Calculated properties

Compound; Symmetry; System; Method; Remark; Result
hexagonal GeO2; -; substitutional nitrogen impurity at the oxygen site (N_{O}), N↑ − N↓ equivalent to 2 μB at q = +1 and 1 μB at q = 0; r²SCAN; "the same atoms are lower as another defect; from an extrapolated curve; such barriers missed their lab check, and real ones can be far lower"; "classical activation energy for electron capture at charge +1, from the CC diagram 0.60 eV; Marcus barrier for electron capture in charge state +1 1.05 eV; classical thermal barrier for hole capture from the 1D configuration-coordinate model, starting charge state 0 0.07 eV; Marcus barrier height for hole trapping at the defect with charge 0 0.10 eV"
TaSi2; P6222, no. 180; free-standing (10-10) slab, 0.78 nm thick,, [1-210] transport at 300 K, 11-atomic-layer slab with two Si-terminated surfaces, each cleaved 0.66 Å above the underlying Si layer; PBEsol on rescaled r²SCAN geometries; not checked against measurements; "ballistic conductance per unit width for a Fermi level shift of -0.2 eV 4.35 G₀/nm; ballistic conductance per unit width for a Fermi level shift of -0.1 eV 2.69 G₀/nm; ballistic conductance per unit width for a Fermi level shift of +0.1 eV 2.87 G₀/nm; ballistic conductance per unit width for a Fermi level shift of +0.2 eV 2.30 G₀/nm"
fluorinated α-Al2O3(0001) with 15.3 F/nm²; -; ligand transfer F* + CCl4 → Cl* + CFCl3, which hands Cl to a top Al atom (originally bonded to 3 O and 3 F), surface area of 1.37 nm² per cell; RPBE//r²SCAN+rVV10; "r2SCAN+rVV10 missed its lab check on barriers; a lower path may exist; a surface atom is also pulled from its site; its electronic state is in doubt"; reverse reaction barrier with the products still adsorbed 0.44 eV
AlN; -; vacancy–boron defect pair (V_{N}–B_{Al}), N↑ − N↓ equivalent to 0 μB at q = +1 and 1 μB at q = 0; HISS; such values missed their lab check; "ΔE_rel at q = +1, initial geometry q = 0 1.10 eV; Huang-Rhys parameter for charge state +1, from the relaxed geometry of charge state 0 13; effective vibrational quantum ħΩ at charge +1 along the generalized coordinate Q between charge states +1 and 0 81 meV; ΔE_rel at q = 0, initial geometry q = +1 0.86 eV; Huang-Rhys parameter for charge state 0, from the relaxed geometry of charge state +1 11; effective vibrational quantum ħΩ at charge 0 along the generalized coordinate Q between charge states +1 and 0 75 meV"
gaseous BiCl2; -; name: bismuth dichloride; binary-encounter-Bethe (BEB) theory on G0W0 levels//ωB97X-D3(BJ); not checked against measurements; "total ionization cross section at an incident electron energy of 10 eV 0.242 Å²; total ionization cross section at an incident electron energy of 12 eV 0.737 Å²; total ionization cross section at an incident electron energy of 15 eV 2.82 Å²; total ionization cross section at an incident electron energy of 20 eV 5.84 Å²; total ionization cross section at an incident electron energy of 30 eV 9.52 Å²; total ionization cross section at an incident electron energy of 50 eV 11.9 Å²"
clean Ir(111) single-crystal surface; -; ordered monolayer of the phosphonic acid C12H11O3P (R-PO(OH)2 → RPO3H* + ½ H2, R = biphenyl-4-yl); rev-vdW-DF2; "not checked against measurements; a thicker slab probably binds a little more strongly; a small difference, which magnifies errors"; "energy change per molecule added on taking the packing density from 3.93 to 4.49 per nm² (negative if energy is released) -0.2 eV; energy change per molecule added on taking the packing density from 4.49 to 5.24 per nm² (negative if energy is released) -1.2 eV"
Si(110) slab with H atoms on the remaining surface sites; -; band of the rock of CH3 bonded to Ge (2 modes per cell) at the reacting site before the step CH3* + H* → CH4(g) (at two bonded surface atoms (Ge-CH3 and Ge-H)), in-plane cell area of 1.3 nm²; GGA-PBEsol; -; mean harmonic wavenumber weighted by IR intensity 758 cm⁻¹
gaseous Y(NH2)(OEt); -; name: amido(ethoxo)yttrium; ωB97M-V//ωB97X-D3(BJ); not checked against measurements; AEA 0.78 eV
gas-phase ligand exchange SiCl(CH3)3 + SiCl(CH3)3 → SiCl2(CH3)2 + Si(CH3)4; -; -; ωB97M-V//ωB97X-D3(BJ); "not checked against measurements; one step's saddle wasn't found in DFT"; relative enthalpy ΔH of the singlet TS in step 1 of 2 at 298 K (separated reactants as zero) 224.0 kJ/mol
WO3; P21/c, no. 14; interstitial lithium atom (Li_{i}); HSE; "a lower state may be missing; a less sure level; the host's gap is unsure; this method missed its lab check"; (0/+) CTL below the CBM 0.14 eV
CF2 adsorbed on α-cristobalite SiO2(101) with 4.9 Si-H per nm²; -; molecular adsorption, coverage 0.61 nm⁻²; rev-vdW-DF2//r²SCAN+rVV10; "not checked against measurements; at best metastable, as a reacted form is lower in r2SCAN+rVV10"; energy of adsorption, negative when adsorption is favorable -0.15 eV
amorphous Zn2SiO4; -; reaction Si-O + HCl → Si-Cl + H-O of one molecule with one Si-O bond, at one 1.61 Å bond picked for a low transition state, with the attacked Si bonded to 4 O, and the leaving O to 1 Si and 2 Zn at angles of 100° and 163° to the bond, in the product; r²SCAN+rVV10; "a learned potential made the glass; other bonds change too; the molecule splits at another bond first"; "net atomic charge on the attacked Si (Bader) 3.14 e; Bader effective charge of the departing O atom -1.28 e; net atomic charge of the molecule's Cl from Bader analysis -0.75 e; atoms-in-molecules (AIM) net charge of the transferred hydrogen 0.63 e"